Computed values

| formula | system | method | remark | Gibbs free energy at 25 °C of the upper point relative to the lower point (points taken from the ωB97M-V barrier) [kJ mol⁻¹] |
|---|---|---|---|---|
| aqueous cleavage of the Si-O bond of Si(OSi(OH)3)2(OH)-OSi(OH)3 (a cluster model of SiO2) by water (helped by H3PO4) | 3 added explicit waters, c(etchant) = 1 mol/L, along the associative path | B3LYP-D4/C-PCM | this method missed its lab check | 61.4 |
| the aqueous oxidation of the Ge-Si bond of Ge(OH)2-Si on an edge of a ten-atom cage cut from silicon and capped with H, as on a (100) face, with Si elsewhere (a cluster model of SiGe) by peracetic acid | 3 further explicit waters, etchant at 1 mol/L, multistep oxidation | B3LYP-D4/C-PCM | this method missed its lab check; ωB97M-V's barriers for Ge and SiGe are far above those from measured etch rates | 83.8 |
| reaction of aqueous OH⁻ with the SiF3–AsH2 cluster (As-doped Si model) breaking the Si–As bond | 3 added explicit waters, c(etchant) = 1 mol/L, along the associative path | B3LYP-D4/C-PCM | this method missed its lab check | 44.8 |
| aqueous cleavage of the Ge-O bond of GeH(GeH3)2-OH (a cluster model of germanium) by OH⁻ | 3 added explicit waters, c(etchant) = 1 mol/L, along the associative path | B3LYP-D4/C-PCM | this method missed its lab check | 42.5 |
| reaction of H3O⁺(aq) with the Y2O3 model cluster Y(OH)2(H2O)-OY(OH)2(H2O) that hydrolyzes the Y–O bond | 3 extra explicit H2O, [etchant] = 1 M, hydrolysis pathway | B3LYP-D4/C-PCM | this method missed its lab check; the metal has fewer neighbors than in many solids, so may react far more easily than its film; the metal may hold too few waters; ωB97M-V's barriers on metals are below measured ones; forms with a further bridge, which can be much lower, were left out | 36.6 |
| nucleophilic cleavage by F⁻ of the Si–N bond in the Si(OH)3-NHSiH3 cluster model of Si3N4 in aqueous media | 4 added explicit waters, c(etchant) = 1 mol/L, along the associative path | B3LYP-D4/C-PCM | this method missed its lab check; ωB97M-V's Si-N barriers are far below those from measured etch rates | 69.0 |
| OH⁻-mediated Mo–O bond scission in the MoO3 model cluster MoO2(OH)-OMoO2OH in water | 6 extra explicit H2O, [etchant] = 1 M, hydrolysis pathway | B3LYP-D4/C-PCM | this method missed its lab check; the metal has fewer neighbors than in many solids, so may react far more easily than its film; the metal may hold too few waters; ωB97M-V's barriers on metals are below measured ones; forms with a further bridge, which can be much lower, were left out | 25.9 |
| aqueous-phase attack of the HF2⁻ ion that cleaves the Si–N bond of SiF3-NHSiH3 (a cluster representing silicon nitride) | A-type (associative) path, +1 explicit H2O, 1 M etchant | B3LYP-D4/C-PCM | this method missed its lab check; with so few waters the barrier may be far off; ωB97M-V's Si-N barriers are far below those from measured etch rates | 32.5 |
| the aqueous cleavage of the Sn-O bond of Sn(OH)3-OSn(OH)3 (a cluster model of SnO2) by H3PO4 | 6 further explicit waters, etchant at 1 mol/L, a path on which the metal first binds the new group | B3LYP-D4/C-PCM | this method missed its lab check; the metal has fewer neighbors than in many solids, so may react far more easily than its film; the metal may hold too few waters; ωB97M-V's barriers on metals are below measured ones; forms with a further bridge, which can be much lower, were left out | 74.6 |
| the aqueous cleavage of the In-As bond of In(OH)2(H2O)-AsH2 (a cluster model of InAs) by acid hydrolysis with H3O⁺ | 6 further explicit waters, etchant at 1 mol/L, hydrolysis | B3LYP-D4/C-PCM | this method missed its lab check; the metal has fewer neighbors than in many solids, so may react far more easily than its film; the metal may hold too few waters; ωB97M-V's barriers on metals are below measured ones | 91.8 |
| the aqueous oxidation of the Si-P bond of SiH2(OH)-PH2 (a cluster model of phosphorus-doped silicon) by H2O2 with HCl | 3 further explicit waters, etchant at 1 mol/L, its parts already together, multistep oxidation | B3LYP-D4/C-PCM | this method missed its lab check | 79.8 |
| the aqueous cleavage of the Si-N bond of Si(NHSiH3)(NH2)2-NHSiH3 (a cluster model of silicon nitride) by HF with HCl | 3 further explicit waters, etchant at 1 mol/L, its parts already together, associative path | B3LYP-D4/C-PCM | this method missed its lab check; probably overstates the barrier, as another protonated group would leave first; ωB97M-V's Si-N barriers are far below those from measured etch rates | 57.8 |
| aqueous cleavage of the Si-As bond of SiH2(OH)-AsH2 (a cluster model of arsenic-doped silicon) by acid hydrolysis with H3O⁺ | 3 added explicit waters, c(etchant) = 1 mol/L, along the associative path | B3LYP-D4/C-PCM | this method missed its lab check; probably too high, as the hydronium must stay beside the bond | 71.1 |
| the aqueous cleavage of the Si-O bond of SiF3-OTi(OH)3 (a cluster model of a silicate of Ti) by water | 3 further explicit waters, in pure water, associative path | B3LYP-D4/C-PCM | this method missed its lab check; the vibrations don't confirm a saddle; the metal has fewer neighbors than in many solids, so may react far more easily than its film; the metal may hold too few waters; forms with a further bridge, which can be much lower, were left out | 46.7 |
| the aqueous cleavage of the Si-N bond of SiF3-NHBH2 (a cluster model of SiBN) by water | 3 further explicit waters, in pure water, associative path | B3LYP-D4/C-PCM | this method missed its lab check; ωB97M-V's Si-N barriers are far below those from measured etch rates | 45.3 |
| Si–O bond scission in aqueous SiF3-OSi(OSiH3)3, a molecular model of SiO2, by H2O with the aid of H3PO4 | 3 added explicit waters, c(etchant) = 1 mol/L, along the associative path | B3LYP-D4/C-PCM | this method missed its lab check | 26.3 |